Calculated properties

crystal; space group; functional; result; experimental value
Ac₂PuRb₃Se₆; #12; r²SCAN+rVV10 shifted to the HSE06 gap; "static index of refraction (electronic only) 2.05; electronic contribution to the dielectric constant 4.22; real refractive index (589 nm) 2.12; zero-frequency electronic birefringence Δn(0) 0.101; birefringence at a wavelength of 589 nm 0.121; Abbe's number 22"; -
Mn₄O₇Si; #173; r²SCAN+U shifted to the HSE06 gap; "static index of refraction (electronic only) 2.21; electronic contribution to the dielectric constant 4.86; real refractive index (589 nm) 2.61; zero-frequency electronic birefringence Δn(0) 0.225; birefringence at a wavelength of 589 nm 0.465; direct absorption onset at α = 1 μm⁻¹ 2.45 eV"; Mn4O7Si (welinite): refractive index = 1.864 (at 589 nm, in the basal plane)
Cl₇Mo₃S; #8; r²SCAN+U+rVV10 shifted to the HSE06 gap; "static index of refraction (electronic only) 2.18; electronic contribution to the dielectric constant 4.73; real refractive index (589 nm) 2.29; zero-frequency electronic birefringence Δn(0) 0.125; birefringence at a wavelength of 589 nm 0.159; Abbe's number 13"; -
C₁₂H₂₆Cl₂N₆O₁₂Pd; #2; r²SCAN+rVV10 shifted to the HSE06 gap; "static index of refraction (electronic only) 1.66; electronic contribution to the dielectric constant 2.77; real refractive index (589 nm) 1.68; zero-frequency electronic birefringence Δn(0) 0.102; birefringence at a wavelength of 589 nm 0.113; Abbe's number 52"; -
Br₄CsInMn; #11; r²SCAN+U+rVV10 shifted to the HSE06 gap; "static index of refraction (electronic only) 1.95; electronic contribution to the dielectric constant 3.80; real refractive index (589 nm) 2.03; zero-frequency electronic birefringence Δn(0) 0.074; birefringence at a wavelength of 589 nm 0.097; Abbe's number 16"; -
Ba₃InP₃; #62; r²SCAN+rVV10 shifted to the HSE06 gap; "static index of refraction (electronic only) 2.92; electronic contribution to the dielectric constant 8.51; real refractive index (589 nm) 3.41; zero-frequency electronic birefringence Δn(0) 0.082; birefringence at a wavelength of 589 nm 0.183; direct absorption onset at α = 1 μm⁻¹ 1.54 eV"; -
Cs₂I₆Pd; #139; r²SCAN+rVV10 shifted to the HSE06 gap; "static index of refraction (electronic only) 2.89; electronic contribution to the dielectric constant 8.38; zero-frequency electronic birefringence Δn(0) 1.179; birefringence at a wavelength of 589 nm 1.352; direct absorption onset at α = 1 μm⁻¹ 1.35 eV; calculated optical absorption onset relative to Eg 0.38 eV"; -
Ca₂F₅O₂; #65; r²SCAN shifted to the HSE06 gap; "static index of refraction (electronic only) 1.83; electronic contribution to the dielectric constant 3.35; real refractive index (589 nm) 2.38; zero-frequency electronic birefringence Δn(0) 0.684; birefringence at a wavelength of 589 nm 1.395; direct absorption onset at α = 1 μm⁻¹ 1.32 eV"; -
low-temperature clinopyroxene LiO₆Si₂V; -; r²SCAN+U shifted to the HSE06 gap; "static index of refraction (electronic only) 1.73; electronic contribution to the dielectric constant 2.99; real refractive index (589 nm) 1.75; zero-frequency electronic birefringence Δn(0) 0.060; birefringence at a wavelength of 589 nm 0.068; Abbe's number 49"; -
CuNaSe; #129; r²SCAN shifted to the HSE06 gap; "static index of refraction (electronic only) 2.57; electronic contribution to the dielectric constant 6.61; real refractive index (589 nm) 2.74; zero-frequency electronic birefringence Δn(0) 0.060; birefringence at a wavelength of 589 nm 0.175; direct absorption onset at α = 1 μm⁻¹ 1.25 eV"; -
Br₆InSbTl₂; #146; r²SCAN shifted to the HSE06 gap + SOC; "static index of refraction (electronic only) 2.41; electronic contribution to the dielectric constant 5.82; real refractive index (589 nm) 2.82; zero-frequency electronic birefringence Δn(0) 0.075; birefringence at a wavelength of 589 nm 0.100; direct absorption onset at α = 1 μm⁻¹ 2.13 eV"; -
Br₂CeCl₄Rb₂; #139; r²SCAN+rVV10 shifted to the HSE06 gap; "static index of refraction (electronic only) 1.81; electronic contribution to the dielectric constant 3.29; real refractive index (589 nm) 1.89; zero-frequency electronic birefringence Δn(0) 0.051; birefringence at a wavelength of 589 nm 0.075; Abbe's number 12"; -